First-principles data

transition-state theory on r2SCAN+rVV10 (no better than guessing on published processes) predicts that the initial uptake of tetrakis(dimethylamido)hafnium after the inhibitor N,N-dimethylaniline (100 Pa; a full layer wherever it stays) on uncovered W(110) vs. NH$_2$/NH-terminated amorphous Si$_3$N$_4$ (4.3 and 4.3 per nm² respectively) (precursor at 10 Pa) (remark: this method missed its lab check on sticking probabilities; first steps on ideal surfaces, not a film's selectivity; one patch of a glass that a learned potential made; the slab has a lower form; this approach missed its lab check on selectivity; uptake on W(110) is rough) has a log10[uptake rate on W(110) / uptake rate on Si$_3$N$_4$] at 150 °C of -14.2, a log10[uptake rate on W(110) / uptake rate on Si$_3$N$_4$] at 250 °C of -11.8 and a log10[uptake rate on W(110) / uptake rate on Si$_3$N$_4$] at 350 °C of -10.0.